[r2SCAN meta-GGA] CaIrPb (Pnma): ρ_calc = 10.65 g/cm^3, decomposition energy ΔE_d (compound minus competing phases) = 127 meV per atom, energy of cohesion = 4.40 eV atom⁻¹, D(E_F) = 0.55 per eV per atom
[r2SCAN meta-GGA] Bi2ZnSe4 (No. 227): net magnetic moment μ = 0.00 μB per atom
[r2SCAN meta-GGA] BaZn4 (No. 139): ρ_calc = 6.07 g/cm^3, energy of cohesion = 1.78 eV atom⁻¹, D(E_F) = 0.667 per eV per atom
[r2SCAN meta-GGA] FeAu2(CN)4 (No. 12): largest atomic magnetic moment = 3.38 μB, magnetization = 0.00 T, energy gain of the FM state over the most stable alternative spin configuration = -73 meV per magnetic atom
[an independent-particle absorption spectrum (r2SCAN, shifted to HSE06's gap)] Eu2SiO4 (europium(II) orthosilicate) (No. 12), gap: HSE06, wavelength: 589, thickness: 500: calculated energy of the absorption threshold above the fundamental gap = 0.12 eV, polarization-dependent absorption edge shift = 0.15 eV, absorption coefficient at 589 nm = 0.00 per μm, theoretical maximum solar cell efficiency for a film 500 nm thick = 15.3 %
[r2SCAN+U] La4Fe3O12 (No. 5): E_form = -2.56 eV atom⁻¹
[r2SCAN meta-GGA] ScZrNi2 (No. 38): atomic volume = 16.4 Å³/atom
[HSE06 hybrid DFT] LiYSiO4 (No. 60): calculated E_g^dir = 7.03 eV, ρ_calc = 4.33 g/cm^3, decomposition energy ΔE_d (compound minus competing phases) = 52 meV per atom